Formula  Case  Method  Remark  ΔE_el for the reaction [eV]  Gibbs free energy change at 200 °C for gaseous reactants and products each at 1 bar [eV]  Gibbs free energy change at 300 °C for gaseous reactants and products each at 1 bar [eV]  Gibbs free energy change at 400 °C for gaseous reactants and products each at 1 bar [eV]
the reaction 1/2 [Cu(Me-amd)]2(g) → Cu(s) + CH3NCCH2(g) + HCN(g) + 3/2 H2(g)  Me-amd: N,N'-dimethylacetamidinate  optB88-vdW//rev-vdW-DF2  this method missed its lab check, putting depositions too far uphill  3.01  0.34  -0.11  -0.57
reaction NiCp2(g) + 43/2 O3(g) → Ni(s) + 10 CO2(g) + 7/2 H2(g) + 43/2 O2(g) + 3/2 H2O(g)  -  r2SCAN+rVV10//rev-vdW-DF2  this method missed its lab check, putting depositions too far uphill  -83.03  -92.37  -94.29  -96.17